Simulation summary

With PBEsol, we obtain for NbMo in Pm-3m, cubic a density ρ of 9.646 g cm⁻³, a mean NN distance of 2.764 Å, a length of lattice vector a of 3.192 Å and an average Nb-site bond length (8 nearest neighbors) of 2.764 Å. With HSE06@PBE, we obtain for lithium metasilicate in Cmc2<sub>1</sub>, orthorhombic a calculated E<sub>g</sub> (direct) of 7.408 eV.